Simulation summary

formula	space group	functional	frequency of the most intense IR-active phonon [cm-1]	IR intensity of the most intense mode [km/mol]	sum of infrared (IR) band intensities [km/mol]	wavenumber of the highest-lying longitudinal polar phonon [cm-1]
BaMgSe₂O₈	#148	r²SCAN	877	1761	5066	934
Sn₂SrTe₃	#164	r2SCAN+rVV10 and r2SCAN	35	1379	2765	161